First-principles data

1. clean Ge(001)-(2×1), reaction SnCl2(g) → SnCl2* (addition to dangling bonds; the Sn atom bridges the two sites) at neighbouring atoms of two dimers in one row (bare Ge and bare Ge), 2.56 nm² slab cell: r²SCAN+rVV10 (remark: not checked against measurements; other bonds change too) reaction energy relative to the separated reactants -2.12 eV
2. reaction Al(C2H5)2(Cp)* → Al(C2H5)(Cp)* + C2H5* on Al/Cu-terminated η2-CuAl(001) (axes b < c < a): r²SCAN+rVV10//rev-vdW-DF2 (remark: this method puts whole depositions too far uphill; an adsorbate's ring lies on the surface, and has nearly left its metal) reaction energy with each species adsorbed separately -0.08 eV
3. clean α-Al2O3(0001), etch step *AlF2 + HF(g) → *AlF2-F + H (on 1 O), where F is shared with Al (HF splitting its H-F bond; once the site has reacted with 2 HF), lateral cell area of 1.37 nm²: RPBE//r²SCAN+rVV10 (remark: not checked against measurements) reaction energy from the separated reactants to the product -2.92 eV
4. reaction Hf(N(CH3)2)3(Cp)* + H* → Hf(N(CH3)2)2(Cp)* + HN(CH3)2* on Hf/N-terminated HfN(100): rev-vdW-DF2 (remark: this method puts whole depositions too far uphill) reaction energy with each species adsorbed separately -0.53 eV
5. Ni(111) clean surface, reaction SiH4 → SiH3* + H* (dissociative adsorption), 0.83 nm² slab cell: rev-vdW-DF2//r²SCAN+rVV10 (remark: not checked against measurements) reaction energy relative to the separated reactants -2.11 eV
6. formation of Al(CH3CH(CH2)CH3)Cl* and CH3CH(CH2)CH3* from Al(CH3CH(CH2)CH3)2Cl* on the NiAl(100) slab terminated by Al atoms: rev-vdW-DF2 (remark: this method puts whole depositions too far uphill) reaction energy with each species adsorbed separately -0.51 eV
7. Al(CH2CHCH2)I* → Al(CH2CHCH2)* + I* on the Al-terminated Ni2Al3(10-11) surface: optB88-vdW//rev-vdW-DF2 (remark: this method puts whole depositions too far uphill) reaction energy with each species adsorbed separately -0.06 eV
8. the reaction MoCl5* + SiI3* → MoCl4* + SiClI3* on Mo/Si-terminated tetragonal MoSi2(110): rev-vdW-DF2 (remark: this method puts whole depositions too far uphill) reaction energy with each species adsorbed separately -0.01 eV
9. hydroxylated monoclinic HfO2(-111), with 2.3 terminal OH and 2.3 bridging OH per nm², reaction O-H* + BH3 → O-BH2* + H2 (first ligand exchange), 1.31 nm² cell: r²SCAN+rVV10 (remark: not checked against measurements; other bonds change too) E_rxn (non-interacting reactants to non-interacting products) -2.21 eV, reaction energy ΔEr before product desorption, referenced to the separated reactants -2.42 eV, E_des of the gas-phase product 0.20 eV
10. HCOOH* → COOH* + H* on Ir(211) at a MeCp precoverage of 1.6 nm⁻², simulation cell of 1.82 nm² in the surface plane: r²SCAN+rVV10//rev-vdW-DF2 (remark: not checked against measurements) reaction energy with each species adsorbed separately -1.20 eV
11. reaction Ni(CH2CHCH2)(Cp)* → Ni(cyclo[CCHCHCHCH])(CH2CHCH2)* + H* on Ni/Si-terminated NiSi(010) (axes b < a < c): optB88-vdW//rev-vdW-DF2 (remark: this method puts whole depositions too far uphill; an adsorbate's ring lies on the surface, and has nearly left its metal) reaction energy with each species adsorbed separately -0.70 eV
12. reaction SiH4* + Br* → SiH3* + HBr* on Si-terminated TaSi2(10-12) precovered with 7.9 Br per nm², simulation cell of 1.53 nm² in the surface plane: rev-vdW-DF2 (remark: not checked against measurements; the surface itself rearranges; it may split as it lands; the layer rearranges into a higher form than its reference, and a lower one may exist; an adsorbed state may be short-lived; the layer has a lower arrangement that the search missed; may include a further rebuilding of the surface) reaction energy with each species adsorbed separately 0.58 eV
13. glassy Si4O5N2, reaction Si-O + H2 → Si-H + H-O of one molecule with one Si-O bond, one site chosen for a low TS energy: bond length 1.69 Å, Si under attack bound to 3 N and 1 O, departing O bound to 2 Si, ∠Si–O–Si = 94°: r²SCAN+rVV10 (remark: this method missed its lab check on reaction energies; a learned potential made the glass) overall reaction energy from the free gas molecule and guest-free glass to the product (negative if downhill) -0.06 eV
14. Si(100)-(2×1), with one F on each dimer atom, etch step (*Ge)(*Si)(*SiF)SiF + F(g) → Si-F-Si, with the radical bridging the two atoms whose bond has parted (F• breaking the Si-Si dimer bond; Ge in place of one of the site's Si neighbours), 1.18 nm² cell: r²SCAN+rVV10 (remark: not checked against measurements; the product isn't quite the equation's) E_rxn at the lowest-energy site found, separated reactants → product -4.07 eV
15. adsorbate-free bixbyite In2O3(111), etch step *OH + *OH → *O + H2O(g) (H2O forming from OH and a neighbouring OH; once the site has reacted with 2 HF), periodic slab with a lateral area of 1.78 nm²: RPBE//r²SCAN+rVV10 (remark: not checked against measurements; other bonds change too; the initial surface may have a lower form) reaction energy (to the separated products, at the best site found) 1.19 eV
16. Ti(0001) with 3.4 I per nm² on its terrace, etch step *TiI2 + *I → TiI3(g) (the Ti is an adatom, and takes I from the terrace), 1.19 nm² cell: r²SCAN+rVV10 (remark: not checked against measurements; r2SCAN+rVV10's magnetism here may be an artefact; the product is barely a minimum) ΔE to the adsorbed final state, prior to desorption 0.44 eV
17. Al(CH3)2Cl + RuCl2(CO)3 → Al(CH3)2Cl2 + RuCl(CO)3 reaction with all species adsorbed on Al/Ru-terminated RuAl(110): r²SCAN+rVV10//rev-vdW-DF2 (remark: this method puts whole depositions too far uphill; a bond is so stretched that an adsorbate may be little more than its pieces; the slab's lower magnetic state isn't used) reaction energy with each species adsorbed separately -0.46 eV
18. the reaction Zr(CH2)(CH3)Cp2* → Zr(CH3)Cp2* + CH2* on Si-terminated ZrSi2(021) (axes c < a < b): RPBE//rev-vdW-DF2 (remark: this method puts whole depositions too far uphill) reaction energy with each species adsorbed separately 0.45 eV
19. the reaction NH2* → NH* + H* on Si-terminated Mo5Si3(110): rev-vdW-DF2 (remark: not checked against measurements) reaction energy with each species adsorbed separately -0.20 eV
20. β-phase ZrF4(-111), ligand transfer F* + HCOOH → HCOO* + HF, which hands HCOO to a top Zr atom (originally bonded to 6 F), lateral cell area of 1.80 nm²: r²SCAN+rVV10 (remark: not checked against measurements; the product has a lower form) energy of the separated products relative to the separated reactants 0.64 eV, desorption energy of the volatile product 0.38 eV
21. dissociation of adsorbed Ti(CH3)Cl3 into adsorbed Ti(CH3)Cl2 and Cl on the Si/Ti-terminated Ti5Si3(0001) surface: RPBE//rev-vdW-DF2 (remark: this method puts whole depositions too far uphill; the program warned about an electronic state) reaction energy with each species adsorbed separately -1.64 eV
22. reaction ZrBr* + H* → Zr* + HBr* on Al-terminated D023-ZrAl3(110): r²SCAN+rVV10//rev-vdW-DF2 (remark: this method puts whole depositions too far uphill) reaction energy with each species adsorbed separately 2.80 eV
23. the reaction SiI* → I* + Si* on Co/Si-terminated CoSi2(110): RPBE//rev-vdW-DF2 (remark: not checked against measurements) reaction energy with each species adsorbed separately 0.31 eV
24. 4H-SiC(000-1), with one H on each top C atom, etch step (*Si)CH3 + *Si-H → *Si-*Si + CH4(g) (CH4 leaving, with a neighbour's H; once the site has reacted with 2 H2), 0.98 nm² cell: HSE06-D3(BJ)//r²SCAN+rVV10 with a ωB97M-V cluster correction (remark: r2SCAN+rVV10 missed its lab check on desorption; may include the relief of strain in an etched pit; on the hexagonally stacked one of this polytype's two terraces; other bonds change too) reaction energy to separated products -0.60 eV, desorption energy E_des of the volatile product 0.18 eV